formula; symmetry; method; result
Co6Ga4SnGe3; C2; DFT-r2SCAN; "mean Ge–neighbor distance (12 nearest neighbors) 2.662 Å; mean Sn–neighbor distance (12 nearest neighbors) 2.723 Å"
Ni10SiGe; P-1; DFT-PBEsol; mean Ge–neighbor distance (12 nearest neighbors) 2.476 Å